Calculated properties

When a cobalt-on-nickel substitution (Co_Ni) in PtNi₂Cu₅ in Pbam, orthorhombic (substituted fraction x = 1/8) is calculated with PBEsol, the D(E) averaged from about 0.4 eV below to about 0.4 eV above EF is 0.866 states/eV per atom, the spin polarization around the Fermi energy is -12.70 %, the total spin magnetic moment of the cell is 1.883 μ_B and the max. atomic spin moment ms is 1.573 μ_B. Measurements on BiAlO3 (perovskite, R3c) find a density of 8.201 g/cm³ (from unit-cell volume). We ran r2SCAN on BiAlO₃ in Pnma, orthorhombic and found that its unit cell dimension a is 5.380 Å, its lattice constant b is 7.547 Å, its length of lattice vector c is 5.329 Å, its volumetric mass density is 8.716 g/cm^3, its average nearest-neighbor distance ⟨dNN⟩ is 2.012 Å and its min. internuclear distance is 1.917 Å. When a Ruddlesden–Popper NaLaTiO₄(100) slab (7.5 Å slab) is calculated with AM05 (remark: doubtful: it includes the strain energy of another functional's geometry), the surface energy is 0.87 J m⁻². When an YNiAl₂(100) slab in Cmmm, orthorhombic (8.3 Å slab) is calculated with r2SCAN, the calculated band gap is 0.00 eV. We ran vdW-DF3-opt2 on a (11-20) film of Sc2SnN (about 10 Å thick (on the ordered crystal's own axes)) and found that its D(E) averaged from about 0.2 eV below to about 0.2 eV above EF is 0.504 states/eV per atom. We ran r2SCAN on a neutral bismuth-site vacancy (V_Bi) in CaRuBi₂O₈ in P2/m, monoclinic (24-atom cell, μi = μi(pure element)) and found that its formation energy is 5.86 eV. When Ca substituting for Na in NaC2O2 in P21/c (1 in 8) is calculated with SevenNet-l3i5+D3(BJ) (machine-learned potential), the substitution energy E_sub is -2.44 eV. We ran rev-vdW-DF2 on Mg₂Ac₂Ge₂IBr in P2/m, monoclinic and found that its cell volume per atom is 32.2 Å3/atom. We ran HSEsol on NbPtPd₄ in Cmmm, orthorhombic and found that its D(E) averaged from about 0.4 eV below to about 0.4 eV above EF is 0.447 states/eV per atom. We ran LDA on neutral antisite germanium on the bismuth sublattice (Ge_Bi) in La₆GeBi₂Te₃ in C2/m, monoclinic (36-atom cell, μi = μi(pure element)) (remark: doubtful: it includes the strain energy of another functional's geometry) and found that its formation energy is 0.70 eV. When MoCo3Ni4 in I4/mmm is calculated with HSE06, the calculated band gap is 0.00 eV. When neutral antisite titanium on the tantalum sublattice (Ti_Ta) in Ti₂TaFe in P4/mmm, tetragonal (32-atom cell, μi = μi(pure element)) is calculated with r2SCAN, the formation energy is -0.05 eV. When a Ru₄Ni(010) slab in Immm, orthorhombic (7.4 Å slab) is calculated with LDA (remark: doubtful: it includes the strain energy of another functional's geometry), the surface energy is 3.60 J m⁻². When a neutral magnesium-site vacancy (V_Mg) (site 2 of 3) in Mg₃S₂Se in Cc, monoclinic (calculated in a cell of 72 atoms) is calculated with r2SCAN, the average displacement of first-nearest-neighbor atoms away from the defect site is 0.098 Å and the largest host-atom relaxation distance is 0.168 Å. When Cu₂HfSe₃ in P2₁/m, monoclinic is calculated with PET-OMat-S+D3(BJ) (machine-learned potential), the formation energy per atom is -0.67 eV atom⁻¹. We ran HSE06 on a (100) slab of Ti₂Pd₂Ag (approximately 15 Å thick, indexed in the ordered unit cell, with Au on the outermost Pd sites) and found that its D(E) averaged from about 0.2 eV below to about 0.2 eV above EF is 0.477 states/eV per atom, its spin polarization around the Fermi energy is 6.82 % and its max. atomic spin moment ms is 1.334 μ_B.